Calculated properties

Cu5Si2S (space group R-3m)
functional: r2SCAN
ρ_calc: 5.88 g/cc
energy above the lowest-energy combination of other phases: 136 meV/atom
cohesive energy (E_coh): 4.04 eV/atom
DOS at the Fermi level: 0.29 per eV per atom

AgPtSe2 (space group P-3, #147)
functional: r2SCAN+rVV10
ρ_calc: 9.52 g/cc
energy above the lowest-energy combination of other phases: 44 meV/atom
cohesive energy (E_coh): 3.96 eV/atom
DOS at the Fermi level: 0.28 per eV per atom

La2NbAg (space group P4/nmm, #129)
functional: r2SCAN
ρ_calc: 6.91 g/cc
energy above the lowest-energy combination of other phases: 150 meV/atom
cohesive energy (E_coh): 4.28 eV/atom
DOS at the Fermi level: 0.97 per eV per atom

SiO(SO3) (space group Pmc2_1, #26)
functional: r2SCAN+rVV10
ρ_calc: 2.30 g/cc
energy above the lowest-energy combination of other phases: 145 meV/atom
cohesive energy (E_coh): 5.14 eV/atom